Within PBEsol, LiScRhGe (space group F-43m) is found to have a cell volume per atom of 14.6 Å3/atom.
Br₆Na₂Pd (space group P-31m) was studied in rev-vdW-DF2, where its ρ equals 3.88 g/cm3.